Calculations on a cobalt ditelluride(104) slab (Pbca) with r²SCAN+rVV10 yield a work function Φ of 4.86 eV.
With r2SCAN, we obtain for a tungsten dioxide(101) slab (Pnma) a work function Φ of 6.05 eV. In the lab, WO2 (P21/c) shows a work function of 4.95 eV.